Simulation summary

Within r2SCAN+rVV10, H2 adsorbed on methylated amorphous SiO2 (a model of SiOCH), with 2.8 Si-CH3 and 1.4 OH per nm², carrying the product of O-H* + Mo(PhEt)2 → O-Mo(PhEt)(PhEt·H)* (supercell area of 1.45 nm²) (remark: one patch of a glass that a learned potential made; the precursor's own reaction is doubtful; the slab may have a lower form) is found to have a shift in the slab cell's dipole moment caused by adsorption (positive end towards vacuum counted as positive) of -0.02 e Å, a zero-point energy (ZPE) contribution to the adsorption energy of 0.06 eV and a harmonic ΔS of adsorption at 250 °C and 1 bar of -75 J/(mol K). Si(NCO)4 adsorbed on bare Cu(111) (0.88 nm² cell) was studied in r2SCAN+rVV10, where its shift in the slab cell's dipole moment caused by adsorption (positive end towards vacuum counted as positive) equals 0.16 e Å, its adsorbate-induced work function shift equals -0.32 eV, its zero-point energy (ZPE) contribution to the adsorption energy equals 0.00 eV and its harmonic ΔS of adsorption at 250 °C and 1 bar equals -180 J/(mol K). Within r2SCAN+rVV10, 1-octanethiol adsorbed on a-HfO$_{2}$ (6.7 OH/nm²) (supercell area of 2.39 nm²) (remark: one patch of a glass that a learned potential made) is found to have a shift in the slab cell's dipole moment caused by adsorption (positive end towards vacuum counted as positive) of 0.22 e Å, a zero-point energy (ZPE) contribution to the adsorption energy of 0.05 eV and a harmonic ΔS of adsorption at 250 °C and 1 bar of -219 J/(mol K). H2 adsorbed on wurtzite CoO(0001) with 5.7 bridging OH per nm² (a model of cobalt's native oxide), carrying the product of MoO2Cl2 → MoO2Cl* + Cl* (supercell area of 1.40 nm²) was studied in r2SCAN+rVV10, where its shift in the slab cell's dipole moment caused by adsorption (positive end towards vacuum counted as positive) equals 0.45 e Å, its zero-point energy (ZPE) contribution to the adsorption energy equals 0.05 eV and its harmonic ΔS of adsorption at 250 °C and 1 bar equals -73 J/(mol K). Tricarbonyl(1,3-cyclohexadiene)ruthenium adsorbed on clean c-TaN(100), distorted (supercell area of 1.54 nm²) was studied in r2SCAN+rVV10 (remark: a structure isn't fully relaxed; the ideal slab's distortion is peculiar to this cell), where its shift in the slab cell's dipole moment caused by adsorption (positive end towards vacuum counted as positive) equals -0.22 e Å, its adsorbate-induced work function shift equals 0.17 eV, its zero-point energy (ZPE) contribution to the adsorption energy equals -0.01 eV and its harmonic ΔS of adsorption at 250 °C and 1 bar equals -268 J/(mol K). Within r2SCAN+rVV10, tricarbonyl(2,3-dimethylbutadiene)ruthenium adsorbed on fluorine-terminated TiN(111) with fluorine on every site that the next nitrogen layer would occupy (supercell area of 0.93 nm²) is found to have a shift in the slab cell's dipole moment caused by adsorption (positive end towards vacuum counted as positive) of -0.02 e Å, an adsorbate-induced work function shift of 0.03 eV, a zero-point energy (ZPE) contribution to the adsorption energy of 0.01 eV and a harmonic ΔS of adsorption at 250 °C and 1 bar of -188 J/(mol K). MoF6 adsorbed on H/Ru(0001) (θ = 1 ML, fcc hollows) (supercell area of 1.01 nm²) was studied in r2SCAN+rVV10 (remark: a structure isn't fully relaxed), where its shift in the slab cell's dipole moment caused by adsorption (positive end towards vacuum counted as positive) equals -0.61 e Å, its adsorbate-induced work function shift equals 1.10 eV, its zero-point energy (ZPE) contribution to the adsorption energy equals -0.01 eV and its harmonic ΔS of adsorption at 250 °C and 1 bar equals -135 J/(mol K). H2O adsorbed on a full inhibitor layer of 1-hexyne (bound by BuCCH → C6H9* + ½ H2; 5.4 per nm²) on bare W(110) (1.48 nm² cell) was studied in r2SCAN+rVV10, where its shift in the slab cell's dipole moment caused by adsorption (positive end towards vacuum counted as positive) equals -0.13 e Å, its adsorbate-induced work function shift equals 0.16 eV, its zero-point energy (ZPE) contribution to the adsorption energy equals 0.06 eV and its harmonic ΔS of adsorption at 250 °C and 1 bar equals -122 J/(mol K). H2 adsorbed on a-TiO$_{2}$ at 4.1 OH nm⁻² with surface-bound O-MoH(C$_{5}$H$_{5}$)$_{2}$* from the Cp2MoH2 + O-H* step with H$_{2}$ elimination (supercell area of 1.46 nm²) was studied in r2SCAN+rVV10 (remark: one patch of a glass that a learned potential made), where its shift in the slab cell's dipole moment caused by adsorption (positive end towards vacuum counted as positive) equals -0.01 e Å, its zero-point energy (ZPE) contribution to the adsorption energy equals 0.04 eV and its harmonic ΔS of adsorption at 250 °C and 1 bar equals -64 J/(mol K). Within r2SCAN+rVV10, H2 adsorbed on β-Si3N4(0001) with 6.0 OH and 6.0 NH per nm², carrying the product of O-H* + Ru(EtCp)(dmpd) → O-Ru(EtCp)* + Hdmpd (supercell area of 1.50 nm²) (remark: includes a rearrangement of the surface; the reference surface relaxed to a lower form; the slab has a lower form) is found to have a shift in the slab cell's dipole moment caused by adsorption (positive end towards vacuum counted as positive) of 0.31 e Å, a zero-point energy (ZPE) contribution to the adsorption energy of 0.15 eV and a harmonic ΔS of adsorption at 250 °C and 1 bar of -120 J/(mol K). Within r2SCAN+rVV10, (tert-butyl)phosphine adsorbed on Si$_{0.5}$Ge$_{0.5}$(100)-(2×1):H (1 H per dimer atom) (supercell area of 1.22 nm²) (remark: one random arrangement of the alloy) is found to have a shift in the slab cell's dipole moment caused by adsorption (positive end towards vacuum counted as positive) of 0.24 e Å, a zero-point energy (ZPE) contribution to the adsorption energy of 0.02 eV and a harmonic ΔS of adsorption at 250 °C and 1 bar of -153 J/(mol K). H2 adsorbed on AlN(0001), with NH2 on three in four of the top Al atoms and NH3 on the rest, carrying the product of Ru(chd)(CO)3 → Ru(chd)(CO)2* + CO (supercell area of 1.00 nm²) was studied in r2SCAN+rVV10 (remark: the polar slab has an unscreened field), where its shift in the slab cell's dipole moment caused by adsorption (positive end towards vacuum counted as positive) equals 0.41 e Å, its zero-point energy (ZPE) contribution to the adsorption energy equals 0.17 eV and its harmonic ΔS of adsorption at 250 °C and 1 bar equals -123 J/(mol K). Within r2SCAN+rVV10, H2 adsorbed on amorphous WO3 with 4.1 OH per nm² (a model of tungsten's native oxide), carrying the product of O-H* + RuCp2 → O-Ru(C5H5)* + CpH (supercell area of 1.46 nm²) (remark: one patch of a glass that a learned potential made; the precursor's own reaction is doubtful) is found to have a shift in the slab cell's dipole moment caused by adsorption (positive end towards vacuum counted as positive) of -0.01 e Å, a zero-point energy (ZPE) contribution to the adsorption energy of 0.04 eV and a harmonic ΔS of adsorption at 250 °C and 1 bar of -60 J/(mol K).